Computed values

RhCo3Ni2 (Amm2) was studied in SevenNet-0 (machine-learned potential), where its volume equals 11.5 Å³/atom.

Ca₂CrO₃I (No. 129) was studied in HSE06+D3(BJ) (remark: doubtful: it includes the strain energy of another functional's geometry), where its formation energy equals -2.64 eV/atom.

Within DFT-PBEsol, WCo₄Ir₄ (No. 8) is found to have a mean distance from the Ir site to its 12 nearest neighbours of 2.612 Å.

Within DFT-PBEsol, PbGeS₂ (No. 123) is found to have a bulk modulus of 65 GPa.